Simulation summary

Ge₅SSe₅Te₄ in P3m1, No. 156
functional: HSE06+D3(BJ)
calculated band gap: 0.00 eV

Cd5Be3S7Te in Cm, -2% uniaxial strain along [010]
functional: r²SCAN0
calculated band gap: 3.19 eV

Cd₄Bi₂O in I4/mmm, No. 139
functional: hybrid DFT (HSE06)
calculated band gap: 0.00 eV

stannite Cu2CdSnS4 in I-42m
functional: r²SCANh
calculated band gap: 1.05 eV
expt.: band gap = 1.4 eV (tetragonal)

Mg4S2SeTe in P3m1, +2% biaxial strain in the (0001) plane
functional: AM05
calculated band gap: 1.64 eV

BaHfSb₂O₈ in P3̄m1, No. 164
functional: DD-RSH-CAM
calculated band gap: 6.05 eV

ScAg5As in P4/mmm
functional: hybrid DFT (HSE06)
calculated band gap: 0.00 eV

La₂Se₂HF in P6̄m2, No. 187
functional: hybrid DFT (HSE06)
calculated band gap: 2.63 eV

Ga2O3 in Pnma, on the lattice of Sc2O3
functional: DD-RSH-CAM
calculated band gap: 3.59 eV
expt.: unstrained Ga2O3 (C2/m): band gap = 4.8 eV (approximate)

GeH₃BCl₅PSn in P2₁/m, No. 11, 1 GPa
functional: DFT (LDA)
calculated band gap: 1.70 eV

In₅GaAl₂N₄Sb₄ in Pm, No. 6
functional: hybrid DFT (HSE06)
calculated band gap: 0.00 eV

Ir₂RhAl₄ in R3̄m, No. 166
functional: DFT (r2SCAN)
calculated band gap: 0.00 eV

Ag₂CeN₂ in P3̄m1, No. 164, (0001) biaxial strain, ε = +2.4%
functional: hybrid DFT (HSE06)
calculated band gap: 0.80 eV

C6H16I2N2Pd in C2/c, at 1 GPa
functional: M05
calculated band gap: 3.50 eV

In₃Al₂P₃Sb₂ in Imm2, No. 44
functional: TM
calculated band gap: 0.73 eV

Rb₂ZnSnTe₄ in I4̄2m, No. 121, at the lattice parameters of Rb₂CdSnTe₄
functional: M11
calculated band gap: 5.49 eV